Cu in #225, Mn solute atom at the (111) surface, Mn adsorbed against a close-packed step (type B, triangular microfacet), adatom spacing 7.6 Å along the step, unreconstructed vicinal (332) with 11.7 Å terraces; PBEsol; Δz above the unrelaxed step-edge atoms: -0.10 Å; in-plane offset Δx from the unrelaxed step edge in the step-down direction: 2.16 Å; minimum Mn-Cu distance: 2.46 Å
Ru in P63/mmc, adsorbed atomic F on the (0001) surface, unreconstructed, with the A step (close-packed, with a square microfacet), on the vicinal (01-19) surface with terraces 10.5 Å wide on average, between A and B steps in turn, one F per 8.1 Å of step, with F at the step, bonded to 1 Ru of the step's edge; PBEsol; Δz above the unrelaxed step-edge atoms: 1.55 Å; in-plane offset Δx from the unrelaxed step edge in the step-down direction: 0.91 Å; minimum F-Ru distance: 1.89 Å